| crystal | system | functional | remark | result |
|---|---|---|---|---|
| reaction Rh(EtCp)(cod)* → Rh(EtCp)* + cod* on Rh(111) precovered with 7.6 O per nm² | 1.57 nm² cell, cod: 1,5-cyclooctadiene | harmonic transition-state theory on optB88-vdW//rev-vdW-DF2 | the same calculation in rev-vdW-DF2 missed its lab check on clean surfaces' barriers; includes a transfer of charge that depends on the cell, and is probably overstated; the layer has a lower arrangement that the search missed; the search may have missed a lower arrangement of the layer; the path may rise further; only an estimate, as no saddle converged; may be too fast, as any rise to the separated fragments isn't counted | log10 k_fwd (s⁻¹) at 200 °C -0.4; log10 k_fwd (s⁻¹) at 300 °C 2.0; log10 k_fwd (s⁻¹) at 400 °C 3.7 |
| NH2* → NH* + H* on Ir(100) | - | harmonic transition-state theory on optB88-vdW//rev-vdW-DF2 | the same calculation in rev-vdW-DF2 missed its lab check on barriers | log10 k_fwd (s⁻¹) at 200 °C 1.8; log10 k_fwd (s⁻¹) at 300 °C 3.9; log10 k_fwd (s⁻¹) at 400 °C 5.3; lg(k_rev/s⁻¹) at 300 °C, site-normalised, unit coverages 4.2 |
| reaction Mo(CH2CHCH2)Cp(CO)2* → Mo(CH2CHCH2)(CO)2* + (Cp)* on Mo(110) precovered with 11.4 O per nm² | slab area 1.75 × 10⁻¹⁴ cm² per cell | harmonic transition-state theory on r2SCAN+rVV10//rev-vdW-DF2 | the same calculation in rev-vdW-DF2 missed its lab check on clean surfaces' barriers; the layer rearranges into a higher form than its reference, and a lower one may exist; the layer has a lower arrangement that the search missed; a lower path may have been missed; only an estimate, as no saddle converged; may be too fast, as any rise to the separated fragments isn't counted; DFT didn't follow the whole path | log10 k_fwd (s⁻¹) at 200 °C -19.6; log10 k_fwd (s⁻¹) at 300 °C -13.4; log10 k_fwd (s⁻¹) at 400 °C -9.0 |
| the reaction AlCl* → Al* + Cl* on Al-terminated NiAl(100) | - | harmonic transition-state theory on RPBE//rev-vdW-DF2 | - | log10 k_fwd (s⁻¹) at 200 °C 4.0; log10 k_fwd (s⁻¹) at 300 °C 5.5; log10 k_fwd (s⁻¹) at 400 °C 6.5; lg(k_rev/s⁻¹) at 300 °C, site-normalised, unit coverages 5.7; log10 γ at 300 °C, γ = reaction probability per gas-surface collision 0.0 |